{"formula": "BN", "sg": "P-6m2", "case": "-0.8% biaxial strain in the (0001) plane", "xc": "GFN1-xTB (tight binding)", "ΔE vs. the undeformed cell [meV per atom]": 4.068, "half-trace of the in-plane stress tensor (compression negative) [GPa]": -8.971}